Simulation summary

According to r²SCAN+rVV10, a surface Ga atom (bonded to 3 As, and to Cl of the adsorbate; 0.4 Å below the adsorbate-free surface's top heavy atom) beside intact adsorbed AlMe2Cl on clean GaAs(110) surface (at a coverage of 0.74/nm²) has a length of the shortest gallium–arsenic bond of 2.44 Å, a longest Ga–As bond length of 2.45 Å and a distance from surface Ga to the bonded Cl atom of the adsorbate of 2.45 Å.